Computed values

According to rev-vdW-DF2, a substitutional calcium impurity at the barium site in Ba2Au4Sn3Sb (space group C222) (1 out of 6) has an electronic DOS in a window of about ±0.4 eV centered on the Fermi energy of 0.418 states/eV per atom.
At the HSE06 level, the (010) surface of Ca2Fe2Ge2N (space group C2/m) (3.9 Å film) shows a work function φ of 3.7 eV.
At the PBEsol level, In2Ga2AlSb5 (space group I-4m2) (remark: doubtful: the gap is so narrow that the bands may be crossed or inverted) shows a calculated band gap of 0.0 eV.
According to r2SCAN, the (11-20) surface of Co3PtPd (space group R3m) (5.3 Å film) has a net magnetic moment μ of 1.3 Bohr magnetons per atom.
At the HSE06 level, the (100) facet of GdVO4 (space group I41/amd) (10.8 Å thick film) shows an ionization potential (IP) of 8.3 eV.
According to HSE06, a (100)-oriented film of EuZnSbF (≈8-Å-thick layer) has a net magnetic moment μ of 1.8 Bohr magnetons per atom.
At the r2SCAN level, Mg5P8 (space group C2/m) shows a lattice parameter a of 6.420 Å, a length of lattice vector b of 11.11 Å and a length of lattice vector c of 7.022 Å.
At the r2SCAN+rVV10 level, the (11-20) facet of RbNbCl6 (space group R-3m) (9.6 Å thick film) shows a surface formation energy of 0.1 J/m2.
According to PBEsol, the (001) surface of K2OsBr6 (space group C2/m) (5.9 Å film) has a work function φ of 5.1 eV.
At the PBEsol level, Co2NiIr2Al5 (space group Cm) shows an electronic DOS in a window of about ±0.4 eV centered on the Fermi energy of 0.465 states/eV per atom, a spin polarization near the Fermi level of 3.47 %, a largest local spin magnetic moment μ_spin of 0.374 Bohr magnetons and a formation energy referenced to the C2/m phases of Co2Ni3Al5 and Co2Ir3Al5 of 13.75 meV per atom.
According to DD-r2SCANH, wurtzite ZnSe (space group P63mc) has a calculated largest energy gap near the Fermi level of 2.900 eV and a calculated energy of the lowest unoccupied state relative to the highest occupied state of 2.900 eV. As measured, it has a band gap of 2.83 eV (wurtzite).
At the r2SCAN level, a substitutional silicon impurity at the tin site in antifluorite Ca2Sn (1 out of 8) shows a lattice parameter a of 7.497 Å, an average distance from the impurity site to the 8 nearest atoms of 3.180 Å and a volume change per atom of -1.855 %.
According to PBEsol, CoNi2Cu2 (space group P-3m1) has a volume of 11 Å3/atom.
At the r2SCAN level, WPt3Cu2 (space group P4/mmm) shows a volume of 14 Å3/atom.
According to mTASK, a substitutional rhenium impurity at the germanium site in scheelite ZrGeO4 (1 out of 8) has a total spin moment m_s of the cell of 0.997 Bohr magnetons and a largest local spin magnetic moment μ_spin of 0.864 Bohr magnetons.
According to r2SCAN, ordered Sn0.3125Ge0.3125Si0.375 (space group Cm) has an E_form of 0.1 eV/atom.
At the vdW-DF3-opt1 level, Cu2SiSe4 (space group I-42m) shows an electronic DOS in a window of about ±0.2 eV centered on the Fermi energy of 0.791 states/eV per atom.
According to LDA, YNiGa (space group Pnma) has an electronic DOS in a window of about ±0.4 eV centered on the Fermi energy of 0.707 states/eV per atom.
At the r2SCAN level, the (100) facet of CuSn2 (space group Pnma) (8.0 Å thick film) shows a surface formation energy of 0.6 J/m2.
According to TM, the (11-20) facet of TiPtGa (space group P63/mmc) (4.4 Å thick film) (remark: doubtful: it includes the strain energy of another functional's geometry) has a surface formation energy of 2.0 J/m2.
At the HSE06 level, a substitutional carbon impurity at the nitrogen site (site 2 of 8) in ordered Sc0.5In0.5N (space group R3m) (1 out of 24) (remark: doubtful: the k-mesh, or the interpolation on it, may be too coarse) shows a calculated largest energy gap near the Fermi level of 1.423 eV.
According to mBEEF, ZnCN2 (space group R-3m) has a CBM effective mass of 0.65 m_0.
According to PBEsol, a substitutional copper impurity at the zinc site (site 1 of 3) in ordered Cd0.5Zn0.5Te (space group P1) (1 out of 6) has a substitution energy E_sub of 1.1 eV.
At the SG4 level, Au4InSi (space group P-1) (remark: doubtful: it includes the strain energy of another functional's geometry) shows an E_form of -0.1 eV/atom.
At the r2SCAN level, the (100) facet of RhCuSe4 (space group P2/m) (4.8 Å thick film) shows a surface formation energy of 0.5 J/m2.
According to HSE06, the (100) facet of ordered Ba0.5Ca0.5Te2 (space group P4/nbm) (6.9 Å thick film) has a calculated minimum direct band gap of 2.055 eV.
According to PBEsol+D3(BJ), a substitutional cadmium impurity at the sodium site in NaAgF2 (space group P63/mmc) (1 out of 8) has a calculated largest energy gap near the Fermi level of 1.019 eV and a calculated energy of the lowest unoccupied state relative to the highest occupied state of 0.000 eV.
At the HSE06 level, the (11-20) facet of MgTi3O6 (space group R-3) (5.2 Å thick film) shows a CBM depth below vacuum of 3.2 eV.
According to PBEsol, the (11-20) facet of AuAgCuIn (space group P3m1) (8.9 Å thick film) (remark: doubtful) has an electronic DOS in a window of about ±0.2 eV centered on the Fermi energy of 0.386 states/eV per atom.
At the PBEsol level, the (100) facet of CaAg2Zn2 (space group I4/mmm) (8.2 Å thick film) shows a work function φ of 3.9 eV.
According to PBEsol, a (100) film of Ba3Al2GeSi (about 11 Å thick (on the ordered crystal's own axes)) has a work function φ of 3.0 eV.
At the PBEsol level, a neutral vacant germanium site in BaGeP2 (space group I-42d) (32-atom supercell, referenced to the pure elements) shows a defect formation enthalpy ΔH_f of 2.4 eV.